Relaxed structures from a DFT study of these cases:
- an Al dangling bond (backed by three N) with Si in place of the Al near the interface of Si3N4 on the polar faces of Al0.25Ga0.75N
- an Al dangling bond (backed by three N) near the interface of Si3N4 on the polar faces of Al0.25Ga0.75N

They can include metastable forms and reference structures, such as a clean host or a free molecule. Learned potentials proposed many of the starting structures, and made any amorphous part.

A periodic cell (Al19Ga55H20N146Si51, charge -1, net moment 1 μB), relaxed in r2SCAN:
291
Lattice="11.4786 0 0 -0.4415 11.4701 0 -0.3003 -0.2072 23.7841" pbc="T T T"
H 7.284 10.316 0.01
N 10.199 1.2 0.467
N 0.043 6.631 0.534
N 9.173 4.408 0.672
N 6.992 1.979 0.768
N 3.833 2.716 0.828
N 0.75 3.523 0.832
N 6.092 5.026 0.761
N 2.131 8.896 0.825
N 10.567 9.68 0.806
N 4.306 11.08 0.77
N 1.641 0.415 0.931
N 3.107 5.805 0.927
N 8.306 7.37 0.911
N 5.248 8.041 0.898
N 7.472 10.423 0.995
Ga 8.742 2.497 1.237
Al 0.409 1.677 1.344
Ga 10.143 7.857 1.325
Al 9.255 10.967 1.303
Ga 6.54 0.277 1.416
Ga 3.364 0.894 1.43
Ga 5.692 3.187 1.392
Ga 2.583 4.099 1.449
Ga 10.95 4.872 1.392
Ga 7.837 5.571 1.439
Al 4.767 6.268 1.442
Ga 1.797 7.047 1.362
Al 0.846 10.186 1.399
Ga 6.99 8.633 1.533
Ga 3.907 9.33 1.486
N 8.796 2.512 3.239
N 9.237 10.934 3.217
N 0.367 1.753 3.255
N 5.671 3.318 3.348
N 10.97 4.842 3.299
N 10.111 7.839 3.281
N 0.872 10.071 3.307
N 6.537 0.204 3.36
N 3.503 0.953 3.37
N 2.587 4.056 3.394
N 7.831 5.543 3.358
N 4.833 6.327 3.362
N 1.747 7.109 3.356
N 6.955 8.612 3.438
N 3.908 9.318 3.408
Ga 1.696 0.443 3.906
Ga 10.106 1.239 3.93
Ga 7.006 2.01 3.931
Ga 9.209 4.282 3.946
Al 3.052 5.827 3.922
Ga 10.557 9.647 3.922
Ga 3.912 2.751 3.984
Ga 0.814 3.516 3.955
Al 6.095 5.053 3.971
Ga -0.021 6.604 3.98
Ga 8.338 7.339 3.968
Al 5.226 8.076 4.01
Al 2.149 8.852 3.986
Ga 7.466 10.432 3.965
Ga 4.355 11.142 4.03
N 3.014 5.84 5.843
N 1.714 0.459 5.867
N 10.11 1.223 5.873
N 7.002 1.953 5.897
N 3.911 2.746 5.923
N 0.79 3.542 5.902
N 9.265 4.293 5.89
N 6.119 5.037 5.854
N -0.011 6.547 5.923
N 8.343 7.352 5.896
N 5.207 8.127 5.887
N 2.184 8.845 5.882
N 10.552 9.645 5.868
N 7.438 10.453 5.911
N 4.385 11.126 5.978
Al 6.565 0.208 6.537
Ga 0.4 1.732 6.536
Ga 8.779 2.491 6.517
Ga 5.685 3.253 6.539
Ga 2.583 4.046 6.521
Al 10.996 4.793 6.515
Ga 7.888 5.55 6.499
Ga 4.789 6.318 6.521
Al 1.736 7.092 6.488
Ga 10.126 7.857 6.51
Ga 6.994 8.643 6.508
Al 3.909 9.363 6.526
Ga 0.856 10.145 6.533
Ga 9.228 10.916 6.542
Ga 3.467 0.959 6.565
N 6.559 0.211 8.436
N 11.005 4.773 8.405
N 7.844 5.54 8.431
N 1.743 7.094 8.375
N 10.121 7.873 8.433
N 6.969 8.628 8.447
N 3.944 9.329 8.413
N 3.44 0.999 8.526
N 0.443 1.695 8.483
N 8.783 2.487 8.454
N 5.652 3.277 8.494
N 2.629 4.001 8.476
N 4.846 6.316 8.476
N 0.887 10.2 8.487
N 9.246 10.914 8.484
Ga 9.217 4.294 9.041
Ga -0.022 6.582 9.022
Ga 8.333 7.352 9.011
Al 5.246 8.094 9.037
Ga 10.141 1.234 9.13
Ga 7.01 1.988 9.106
Al 3.917 2.753 9.104
Ga 0.853 3.49 9.125
Al 6.125 5.028 9.053
Ga 3.034 5.809 9.09
Ga 2.17 8.861 9.116
Ga 10.601 9.655 9.132
Ga 7.468 10.414 9.112
Ga 4.333 11.135 9.079
Al 1.72 0.467 9.161
N 6.142 5.002 10.943
N 0.009 6.588 10.943
N 8.357 7.372 10.917
N 5.234 8.095 10.921
N 3.925 2.762 11.002
N 9.207 4.296 10.966
N 2.975 5.828 11.036
N 4.277 11.061 11.021
N 1.65 0.512 11.099
N 10.204 1.34 11.067
N 7.079 1.976 11.074
N 0.827 3.417 11.115
N 2.203 8.811 11.081
N 10.655 9.646 11.07
N 7.494 10.434 11.063
Ga 10.989 4.822 11.532
Ga 6.512 0.161 11.624
Al 8.835 2.554 11.619
Ga 5.697 3.228 11.631
Ga 7.876 5.617 11.584
Ga 4.797 6.276 11.552
Ga 10.127 7.873 11.575
Ga 7.021 8.623 11.566
Al 3.944 9.274 11.61
Ga 3.475 0.979 11.713
Al 1.682 7.067 11.67
Ga 2.605 4.033 11.779
Ga 9.315 10.97 11.838
Si 0.373 1.705 11.893
Ga 0.92 10.12 11.864
H 3.746 1.16 13.306
N 6.06 0.041 13.447
N 8.898 2.952 13.43
N 6.972 8.284 13.45
N 10.79 5.195 13.454
N 8.069 5.784 13.502
N 4.99 6.123 13.453
N 1.394 7.156 13.543
N 9.995 7.814 13.477
N 4.054 8.706 13.562
N 5.542 3.173 13.702
N 2.932 4.282 13.654
N 1.565 9.839 13.822
H 6.513 3.399 13.948
H -0.029 4.528 13.886
Si 9.134 4.575 13.942
N 8.918 0.096 13.991
Si 8.395 7.432 13.996
Si 5.483 7.628 14.04
H 4.258 9.642 13.954
Si -0.217 6.841 14.105
H 0.418 2.665 14.235
Si 4.536 4.668 14.199
Si 2.374 8.355 14.313
Si 5.508 1.371 14.444
H 9.243 11.027 14.422
Si 6.887 11.256 14.564
Si 8.754 1.758 14.653
N 0.528 3.371 14.994
Si 2.148 3.887 15.106
Si 0.856 10.614 15.098
N 7.134 1.465 15.212
N 1.475 0.816 15.38
N 9.2 4.35 15.614
N 10.639 10.648 15.553
N 3.349 2.726 15.702
N 8.456 7.886 15.708
N 4.589 0.441 15.786
N 10.044 1.863 15.839
N 5.675 7.654 15.758
N 6.517 10.184 15.809
N 4.687 4.829 15.938
N -0.393 6.804 15.866
Si 10.607 3.469 16.03
N 2.791 8.048 16.007
Si -0.149 0.814 16.139
Si 2.974 1.17 16.151
H 9.053 5.147 16.217
N 1.931 5.249 16.236
Si 7.015 8.604 16.289
Si 9.795 7.601 16.743
Si 4.353 7.928 16.749
Si 4.514 3.338 16.834
N 1.271 10.036 16.75
Si 5.212 10.861 16.793
H 6.371 2.047 16.904
Si 3.424 5.391 17.042
Si 0.487 5.758 16.998
Si -0.376 10.208 17.162
Si 2.485 9.163 17.449
N 4.218 9.563 17.415
N 11.068 4.22 17.473
N 5.664 2.358 17.585
H 6.795 6.051 17.69
N 2.549 1.361 17.799
N 10.296 8.92 17.804
N -0.162 0.319 17.877
N 9.384 6.446 17.936
N 4.035 6.696 17.949
N 6.833 0.12 18.039
N 7.075 8.768 18.008
N 3.469 4.006 18.05
H 1.959 0.642 18.19
N 0.596 6.747 18.442
H 8.762 2.14 18.463
Si 7.916 5.998 18.642
Si 7.355 10.361 18.734
Si 2.644 2.74 18.793
Si 10.052 3.89 18.906
Si 5.906 1.28 19.005
N 9.626 2.21 18.997
N 8.341 4.433 19.188
Si 10.554 6.517 19.218
N 2.084 8.85 19.194
Si 10.344 0.686 19.283
N 8.959 10.672 19.371
Si 10.097 9.3 19.501
Si 6.487 8.125 19.568
Si 4.257 6.278 19.667
N 4.961 -0.055 19.811
N 1.269 3.031 19.825
Si 1.59 7.269 19.794
N 10.911 4.986 19.935
N 3.777 2.317 19.993
N 5.411 4.907 20.014
N 2.549 5.861 20.132
N 7.486 6.863 20.1
N 4.879 7.922 20.122
N 6.38 2.482 20.228
N 9.89 7.772 20.173
N 6.622 9.754 20.172
Si 7.097 4.047 20.286
N 2.125 0.32 20.371
Si 1.702 10.064 20.438
Si 1.106 4.658 20.467
N -0.044 9.889 20.467
Si 3.756 0.751 20.648
Si 4.878 3.376 20.606
Si 4.767 9.74 20.652
Si 1.112 1.599 20.909
N 10.973 0.936 21.003
H -0.403 10.705 20.98
Si 8.683 7.375 21.32
N 0.695 7.372 21.419
H 0.154 8.237 21.377
N 3.125 9.876 21.532
Si 7.248 10.096 21.767
N 8.355 0.285 22.017
N 7.342 4.322 22.027
N 0.763 4.832 22.182
N 9.536 6.033 22.218
N 8.195 8.749 22.173
N 4.062 0.944 22.328
N 4.502 3.652 22.267
N 5.519 10.149 22.258
H 7.554 0.826 22.365
Si 9.798 1.258 22.372
N 1.659 2.3 22.394
N 10.101 3.039 22.375
H 5.469 6.143 22.39
Si -0.172 6.246 22.499
Si 8.951 4.407 22.683
Si 5.761 4.752 22.792
Si 4.04 10.829 22.805
Si 3.417 2.416 22.892
Si 0.363 3.353 22.895
H 1.909 8.669 23.587
H 10.214 9.448 23.566
H 7.949 7.321 23.684
H 4.977 7.892 23.661

A periodic cell (Al19Ga55H20N146Si51, charge +1, net moment 1 μB), relaxed in r2SCAN:
291
Lattice="11.4786 0 0 -0.4415 11.4701 0 -0.3003 -0.2072 23.7841" pbc="T T T"
H 7.267 10.32 0.02
N 10.194 1.2 0.475
N 0.04 6.631 0.539
N 9.172 4.408 0.68
N 6.988 1.981 0.785
N 3.83 2.715 0.834
N 0.747 3.522 0.838
N 6.086 5.027 0.765
N 2.124 8.899 0.839
N 10.56 9.681 0.818
N 4.302 11.081 0.776
N 3.099 5.806 0.95
N 8.301 7.371 0.919
N 5.242 8.043 0.909
N 1.634 0.418 0.951
N 7.465 10.423 1.005
Ga 8.739 2.498 1.237
Ga 10.138 7.858 1.326
Al 9.247 10.968 1.308
Ga 6.534 0.278 1.422
Ga 3.359 0.894 1.434
Al 0.401 1.68 1.352
Ga 5.686 3.19 1.395
Ga 10.949 4.874 1.396
Ga 7.832 5.572 1.441
Al 4.763 6.27 1.446
Ga 1.789 7.05 1.37
Al 0.837 10.187 1.408
Ga 2.577 4.097 1.452
Ga 6.985 8.633 1.54
Ga 3.9 9.331 1.492
N 9.225 10.937 3.231
N 0.355 1.756 3.272
N 8.788 2.516 3.252
N 10.963 4.847 3.311
N 10.101 7.844 3.291
N 0.858 10.075 3.323
N 6.527 0.207 3.374
N 3.491 0.955 3.384
N 5.661 3.322 3.358
N 2.576 4.056 3.404
N 7.824 5.548 3.368
N 4.824 6.33 3.372
N 1.734 7.114 3.372
N 3.896 9.322 3.421
N 6.947 8.614 3.452
Ga 1.684 0.444 3.905
Ga 10.093 1.241 3.933
Ga 6.997 2.014 3.926
Ga 9.2 4.287 3.945
Al 3.042 5.831 3.916
Ga 10.545 9.65 3.924
Ga 3.902 2.754 3.982
Ga 0.804 3.522 3.955
Al 6.086 5.058 3.97
Ga -0.034 6.611 3.985
Ga 8.331 7.343 3.971
Al 5.215 8.079 4.01
Al 2.136 8.857 3.992
Ga 7.454 10.435 3.965
Ga 4.343 11.144 4.03
N 2.999 5.846 5.849
N 1.695 0.459 5.888
N 10.094 1.226 5.893
N 6.99 1.958 5.907
N 3.897 2.751 5.932
N 0.776 3.548 5.918
N 9.251 4.299 5.903
N 6.106 5.044 5.86
N -0.032 6.56 5.942
N 8.335 7.361 5.913
N 5.191 8.131 5.895
N 2.163 8.855 5.899
N 10.535 9.653 5.885
N 7.423 10.457 5.925
N 4.369 11.131 5.988
Al 6.547 0.214 6.529
Ga 0.385 1.738 6.523
Ga 8.762 2.499 6.508
Ga 5.671 3.26 6.528
Ga 2.573 4.054 6.509
Al 10.981 4.805 6.51
Ga 7.873 5.559 6.49
Ga 4.774 6.321 6.512
Al 1.721 7.097 6.486
Ga 10.112 7.874 6.526
Ga 6.976 8.644 6.5
Al 3.893 9.367 6.52
Ga 0.831 10.146 6.541
Ga 9.21 10.916 6.538
Ga 3.454 0.964 6.554
N 6.535 0.216 8.44
N 10.992 4.79 8.416
N 7.828 5.553 8.432
N 1.727 7.099 8.381
N 3.92 9.332 8.415
N 3.415 1.003 8.531
N 0.417 1.704 8.504
N 8.768 2.497 8.467
N 5.636 3.282 8.494
N 2.614 4.006 8.485
N 4.828 6.316 8.478
N 10.108 7.911 8.476
N 6.947 8.629 8.451
N 0.845 10.199 8.53
N 9.216 10.921 8.507
Ga 9.198 4.315 9.022
Al 6.108 5.033 9.047
Ga -0.035 6.603 9.019
Ga 8.314 7.36 9.009
Al 5.222 8.093 9.027
Al 1.706 0.467 9.135
Ga 10.106 1.238 9.082
Ga 6.984 1.996 9.088
Al 3.905 2.756 9.098
Ga 0.841 3.514 9.076
Ga 3.022 5.817 9.082
Ga 2.154 8.861 9.107
Ga 7.427 10.41 9.083
Ga 4.305 11.135 9.061
Ga 10.56 9.688 9.186
N 9.199 4.31 10.948
N 6.13 4.999 10.944
N -0.011 6.621 10.945
N 8.342 7.38 10.92
N 5.205 8.094 10.916
N 3.916 2.759 11.002
N 2.954 5.828 11.035
N 4.24 11.061 11.009
N 1.602 0.531 11.11
N 10.188 1.318 11.096
N 7.071 1.975 11.065
N 0.804 3.408 11.132
N 2.167 8.82 11.081
N 7.441 10.427 11.051
N 10.559 9.747 11.215
Ga 10.957 4.86 11.531
Ga 6.459 0.172 11.593
Si 0.374 1.732 11.625
Al 8.806 2.59 11.587
Ga 5.69 3.227 11.633
Ga 7.858 5.623 11.584
Ga 4.782 6.273 11.555
Ga 10.095 7.883 11.601
Ga 6.983 8.598 11.562
Al 3.921 9.273 11.612
Ga 3.474 0.985 11.726
Al 1.669 7.068 11.677
Ga 2.632 4.045 11.789
Ga 9.143 11.001 11.786
Ga 0.919 10.092 11.898
H 3.606 1.098 13.294
N 6.091 0.03 13.423
N 8.965 2.939 13.386
N 10.798 5.197 13.449
N 5.005 6.114 13.45
N 6.978 8.283 13.446
N 8.075 5.767 13.496
N 1.392 7.153 13.544
N 9.991 7.813 13.492
N 4.053 8.699 13.555
N 5.579 3.14 13.73
N 2.954 4.277 13.651
N 9.031 -0.007 13.799
N 1.562 9.831 13.81
H 6.549 3.399 13.947
H -0.015 4.528 13.875
Si 9.151 4.567 13.937
Si 8.392 7.415 14.009
Si 5.486 7.623 14.043
H 4.253 9.63 13.958
Si -0.214 6.841 14.119
Si 4.557 4.661 14.213
H 0.465 2.625 14.311
Si 2.381 8.341 14.318
H 9.319 10.965 14.368
Si 5.627 1.355 14.475
Si 6.957 11.179 14.481
Si 8.844 1.723 14.573
N 0.551 3.386 14.983
Si 2.174 3.902 15.116
Si 0.885 10.602 15.108
N 7.275 1.383 15.154
N 1.506 0.813 15.338
N 10.661 10.642 15.534
N 9.202 4.314 15.601
N 3.365 2.738 15.697
N 8.461 7.857 15.712
N 4.658 0.47 15.765
N 10.104 1.833 15.76
N 5.683 7.657 15.752
N 6.586 10.177 15.783
N 4.703 4.836 15.941
N -0.388 6.79 15.865
Si 10.618 3.455 16.027
N 2.799 8.048 16.004
Si -0.107 0.799 16.148
Si 3.011 1.178 16.127
H 9.034 5.1 16.216
N 1.944 5.255 16.234
Si 7.032 8.588 16.298
Si 4.365 7.928 16.748
N 1.286 10.036 16.744
Si 4.531 3.344 16.839
Si 9.8 7.581 16.752
Si 5.266 10.865 16.782
H 6.436 2.085 16.942
Si 0.497 5.752 17.005
Si 3.435 5.395 17.051
Si -0.369 10.192 17.157
N 4.239 9.577 17.379
N 11.079 4.204 17.464
Si 2.504 9.169 17.454
N 5.691 2.371 17.582
H 6.81 6.041 17.689
N 2.575 1.353 17.772
N 10.299 8.91 17.795
N -0.149 0.31 17.862
N 9.396 6.426 17.939
N 4.046 6.702 17.949
N 6.846 0.122 18.031
N 3.479 4.003 18.046
N 7.078 8.768 18.008
H 2.049 0.605 18.197
N 0.604 6.745 18.439
H 8.726 2.138 18.539
Si 7.924 5.987 18.649
Si 7.365 10.361 18.738
Si 2.663 2.728 18.788
Si 10.059 3.882 18.908
Si 5.903 1.277 19.014
N 9.643 2.202 18.972
N 8.353 4.423 19.196
Si 10.565 6.508 19.226
N 2.1 8.85 19.185
Si 10.356 0.681 19.282
N 8.974 10.668 19.358
Si 10.105 9.292 19.501
Si 6.498 8.123 19.574
Si 4.27 6.275 19.676
N 4.972 -0.07 19.809
N 1.296 3.024 19.824
Si 1.602 7.266 19.794
N 10.929 4.973 19.929
N 3.817 2.293 19.961
N 5.42 4.9 20.012
N 2.562 5.858 20.127
N 7.495 6.859 20.1
N 4.888 7.922 20.122
N 6.398 2.474 20.233
N 9.896 7.766 20.17
N 6.636 9.752 20.175
Si 7.107 4.042 20.296
N 2.136 0.319 20.358
Si 1.712 10.063 20.436
Si 1.124 4.651 20.471
N -0.033 9.886 20.453
Si 3.769 0.738 20.65
Si 4.889 3.368 20.608
Si 4.777 9.733 20.66
Si 1.122 1.594 20.91
N 10.982 0.933 20.998
H -0.394 10.699 20.971
Si 8.691 7.37 21.325
N 0.702 7.367 21.412
H 0.161 8.231 21.372
N 3.132 9.876 21.53
Si 7.257 10.091 21.775
N 8.363 0.281 22.014
N 7.343 4.322 22.035
N 0.772 4.827 22.184
N 9.545 6.027 22.216
N 8.204 8.744 22.177
H 7.557 0.829 22.339
N 4.066 0.941 22.328
N 4.5 3.647 22.263
N 5.526 10.145 22.263
Si 9.801 1.256 22.374
N 1.662 2.293 22.396
N 10.103 3.035 22.378
H 5.464 6.141 22.392
Si -0.164 6.241 22.5
Si 8.954 4.404 22.688
Si 5.758 4.751 22.794
Si 4.045 10.827 22.81
Si 3.418 2.412 22.897
Si 0.366 3.349 22.897
H 1.9 8.672 23.601
H 10.207 9.45 23.577
H 7.943 7.324 23.691
H 4.972 7.896 23.672

A periodic cell (Al19Ga55H20N146Si51, charge +2), relaxed in r2SCAN:
291
Lattice="11.4786 0 0 -0.4415 11.4701 0 -0.3003 -0.2072 23.7841" pbc="T T T"
H 7.256 10.323 0.017
N 10.194 1.204 0.48
N 0.04 6.634 0.537
N 9.171 4.41 0.679
N 6.987 1.984 0.787
N 3.831 2.719 0.831
N 0.746 3.524 0.843
N 6.085 5.03 0.759
N 2.125 8.903 0.831
N 10.56 9.684 0.811
N 4.303 11.084 0.775
N 8.3 7.373 0.912
N 5.241 8.047 0.902
N 1.633 0.424 0.994
N 3.099 5.81 0.955
N 7.462 10.425 1.001
Ga 8.739 2.503 1.22
Ga 10.135 7.859 1.313
Al 9.244 10.968 1.292
Ga 6.533 0.28 1.413
Ga 3.371 0.899 1.424
Al 0.395 1.688 1.353
Ga 5.686 3.197 1.384
Ga 2.579 4.1 1.439
Ga 10.946 4.883 1.384
Ga 7.83 5.575 1.43
Al 4.766 6.275 1.436
Ga 1.788 7.055 1.359
Al 0.836 10.182 1.4
Ga 6.984 8.634 1.53
Ga 3.901 9.333 1.484
N 8.782 2.523 3.248
N 9.223 10.935 3.224
N 0.35 1.763 3.299
N 10.96 4.857 3.306
N 10.099 7.847 3.283
N 0.858 10.068 3.322
N 6.527 0.209 3.368
N 3.5 0.957 3.384
N 5.66 3.327 3.351
N 2.579 4.061 3.4
N 7.824 5.552 3.361
N 4.828 6.335 3.365
N 1.735 7.117 3.366
N 6.947 8.616 3.444
N 3.897 9.323 3.416
Ga 1.698 0.432 3.852
Ga 10.066 1.238 3.899
Ga 6.989 2.017 3.913
Ga 0.807 3.553 3.918
Ga 9.195 4.295 3.933
Al 3.047 5.839 3.899
Ga 10.542 9.646 3.913
Ga 3.907 2.758 3.972
Al 6.087 5.062 3.962
Ga -0.033 6.623 3.974
Ga 8.33 7.346 3.961
Al 5.217 8.081 4.002
Al 2.142 8.854 3.986
Ga 7.448 10.432 3.953
Ga 4.349 11.141 4.023
N 3.003 5.851 5.838
N 1.704 0.455 5.899
N 10.08 1.224 5.9
N 6.988 1.959 5.897
N 3.901 2.752 5.924
N 0.782 3.562 5.926
N 9.251 4.304 5.894
N 6.108 5.046 5.854
N -0.029 6.566 5.934
N 8.338 7.364 5.907
N 5.193 8.134 5.888
N 2.167 8.857 5.895
N 10.537 9.654 5.876
N 7.423 10.457 5.916
N 4.372 11.132 5.984
Ga 0.383 1.744 6.257
Al 6.551 0.214 6.524
Ga 3.477 0.97 6.549
Ga 8.744 2.519 6.495
Ga 5.676 3.266 6.523
Ga 2.601 4.066 6.497
Al 10.968 4.824 6.5
Ga 7.87 5.566 6.486
Ga 4.78 6.327 6.506
Al 1.725 7.098 6.479
Ga 10.111 7.874 6.521
Ga 6.977 8.643 6.495
Al 3.898 9.367 6.518
Ga 0.83 10.127 6.536
Ga 9.204 10.894 6.528
N 6.546 0.217 8.436
N 8.753 2.512 8.449
N 10.984 4.81 8.4
N 7.832 5.554 8.427
N 1.732 7.095 8.376
N 6.949 8.626 8.446
N 3.927 9.331 8.413
N 3.437 1.001 8.52
N 5.635 3.286 8.489
N 2.636 4.016 8.468
N 4.837 6.319 8.472
N 10.109 7.918 8.471
N 0.85 10.182 8.519
N 9.213 10.902 8.492
N 0.42 1.714 9.015
Ga 9.195 4.324 9.03
Al 6.113 5.035 9.049
Ga -0.034 6.624 9.024
Ga 8.316 7.36 9.012
Al 5.228 8.092 9.029
Al 1.792 0.39 9.15
Ga 9.993 1.208 9.068
Ga 6.97 2.001 9.095
Al 3.913 2.757 9.103
Ga 0.872 3.634 9.06
Ga 3.042 5.832 9.087
Ga 2.168 8.846 9.113
Ga 7.42 10.397 9.09
Ga 4.328 11.127 9.068
Ga 10.565 9.685 9.197
Si 0.387 1.737 10.883
N 9.206 4.306 10.949
N 6.135 4.998 10.943
N -0.007 6.62 10.946
N 8.347 7.379 10.919
N 5.209 8.094 10.916
N 3.917 2.757 11.003
N 2.96 5.826 11.034
N 4.245 11.063 11.011
N 1.628 0.504 11.131
N 10.166 1.306 11.108
N 7.077 1.978 11.064
N 0.816 3.438 11.139
N 2.171 8.819 11.083
N 7.45 10.427 11.053
N 10.564 9.75 11.217
Ga 10.956 4.862 11.549
Ga 6.467 0.173 11.6
Al 8.812 2.592 11.606
Ga 5.694 3.229 11.644
Ga 7.86 5.623 11.592
Ga 4.788 6.273 11.562
Ga 10.098 7.881 11.608
Ga 6.987 8.597 11.568
Al 3.927 9.272 11.621
Ga 3.482 0.988 11.749
Al 1.675 7.066 11.683
Ga 2.637 4.043 11.803
Ga 9.149 10.997 11.814
Ga 0.922 10.085 11.921
H 3.611 1.104 13.311
N 6.097 0.033 13.426
N 8.969 2.942 13.398
N 6.983 8.285 13.448
N 10.8 5.199 13.457
N 8.079 5.769 13.5
N 5.013 6.114 13.452
N 1.396 7.152 13.545
N 9.995 7.816 13.494
N 4.057 8.7 13.557
N 5.585 3.141 13.73
N 2.962 4.282 13.655
N 9.038 -0.01 13.806
N 1.565 9.828 13.816
H -0.013 4.526 13.882
H 6.556 3.399 13.95
Si 9.153 4.57 13.95
Si 8.397 7.418 14.016
Si 5.491 7.624 14.049
H 4.256 9.629 13.965
Si -0.209 6.843 14.126
Si 4.564 4.664 14.219
Si 2.386 8.338 14.325
H 0.487 2.599 14.353
H 9.323 10.963 14.385
Si 5.632 1.355 14.484
Si 6.96 11.178 14.488
Si 8.845 1.726 14.584
N 0.556 3.391 14.98
Si 2.181 3.906 15.12
Si 0.887 10.601 15.114
N 7.278 1.381 15.16
N 1.502 0.817 15.327
N 10.664 10.639 15.539
N 9.206 4.315 15.612
N 3.369 2.738 15.696
N 8.465 7.858 15.715
N 4.659 0.469 15.766
N 10.113 1.834 15.761
N 5.687 7.656 15.755
N 6.588 10.175 15.786
N 4.707 4.835 15.945
N -0.384 6.792 15.869
Si 10.624 3.456 16.034
N 2.802 8.049 16.007
Si 3.011 1.178 16.125
Si -0.107 0.795 16.158
H 9.04 5.099 16.231
N 1.948 5.259 16.234
Si 7.035 8.587 16.303
N 1.292 10.042 16.747
Si 4.534 3.343 16.842
Si 9.804 7.581 16.757
Si 4.369 7.928 16.752
Si 5.269 10.865 16.786
H 6.441 2.088 16.949
Si 0.503 5.754 17.01
Si 3.438 5.396 17.055
Si -0.363 10.189 17.163
N 4.242 9.577 17.382
N 11.088 4.204 17.469
Si 2.509 9.171 17.459
N 5.692 2.369 17.585
H 6.812 6.041 17.692
N 2.571 1.354 17.768
N 10.304 8.908 17.8
N -0.145 0.308 17.867
N 9.4 6.424 17.941
N 6.848 0.121 18.033
N 3.479 4.002 18.046
N 4.049 6.702 17.952
N 7.081 8.767 18.011
H 2.052 0.603 18.197
N 0.607 6.745 18.442
H 8.723 2.14 18.553
Si 7.927 5.986 18.651
Si 7.368 10.36 18.74
Si 2.663 2.727 18.787
Si 10.063 3.882 18.911
Si 5.904 1.275 19.017
N 9.648 2.202 18.972
N 8.356 4.422 19.198
Si 10.568 6.507 19.228
N 2.103 8.851 19.188
Si 10.357 0.68 19.283
N 8.976 10.668 19.361
Si 10.107 9.292 19.505
Si 6.5 8.121 19.576
Si 4.273 6.275 19.679
N 4.974 -0.073 19.811
N 1.3 3.023 19.829
Si 1.606 7.266 19.795
N 10.933 4.973 19.934
N 3.82 2.29 19.957
N 5.423 4.899 20.014
N 2.564 5.857 20.13
N 7.497 6.858 20.103
N 4.891 7.921 20.125
N 6.401 2.471 20.235
N 9.899 7.765 20.173
N 6.638 9.751 20.177
Si 7.109 4.04 20.294
N 2.137 0.318 20.359
Si 1.714 10.062 20.438
Si 1.13 4.652 20.472
N -0.031 9.885 20.458
Si 3.77 0.736 20.648
Si 4.891 3.366 20.604
Si 4.779 9.73 20.66
Si 1.124 1.593 20.91
N 10.984 0.933 21
H -0.391 10.698 20.975
Si 8.693 7.371 21.325
N 0.706 7.367 21.415
H 0.164 8.232 21.374
N 3.133 9.874 21.534
Si 7.26 10.09 21.774
N 8.366 0.281 22.014
N 7.343 4.322 22.034
N 0.776 4.826 22.188
N 9.546 6.027 22.217
N 8.208 8.744 22.182
H 7.555 0.834 22.317
N 4.066 0.942 22.328
N 4.499 3.648 22.261
N 5.529 10.144 22.266
Si 9.803 1.258 22.365
N 1.659 2.287 22.403
N 10.103 3.035 22.38
H 5.462 6.146 22.387
Si -0.163 6.24 22.494
Si 8.953 4.406 22.683
Si 5.757 4.755 22.784
Si 4.047 10.827 22.805
Si 3.418 2.414 22.891
Si 0.365 3.348 22.896
H 1.903 8.676 23.593
H 10.206 9.451 23.57
H 7.941 7.33 23.685
H 4.971 7.902 23.665
